Simulation summary

| Compound | Space group | Functional | Elastic stiffness c44 [GPa] | Poisson's ratio from the Hill-averaged bulk and shear moduli | Longitudinal sound velocity vl (polycrystalline) [km/s] | Polycrystalline transverse sound velocity [km/s] | Elastic Debye temperature θD [K] |
|---|---|---|---|---|---|---|---|
| Cu5Ag4Co | P3m1, No. 156 | EAM (force field) | 27.53 | 0.376 | 4.104 | 1.832 | 253.6 |